Computed values

At the HISS level, the (110) face of ordered Mg$_{0.2}$Zn$_{0.8}$Rh in P4/mmm (8.5 Å slab) (remark: doubtful: it includes the strain energy of another functional's geometry) shows a specific surface energy of 1.83 J/m^2.

According to hybrid DFT (HSE06), the (110) surface of FeCoPt4Ni4 in P4mm (5.6 Å film) (remark: doubtful: it includes the strain energy of another functional's geometry) has a specific surface energy of 1.89 J/m^2.